## Ca4FeNi2C5 (C2/m), -1.5% biaxial strain in the (001) plane
PBEsol results
remark: not the ground state
a-axis length: 10.82 Å
cell parameter along the b axis: 3.678 Å
lattice parameter c: 9.832 Å
theoretical density: 3.606 g/cc
⟨dNN⟩: 1.875 Å
minimum distance from Ca to its nearest neighbors: 2.507 Å

## Ru3Co4Sn2 (P-3m1)
HSE06 results
remark: not the ground state; doubtful: this method may have relaxed the cell to another structure than the given one
electronic DOS in a window of about ±0.2 eV centered on the Fermi energy: 0.353 states/eV per atom
spin polarization ratio near the Fermi energy: -22.49 %
maximum local spin moment: 2.260 μB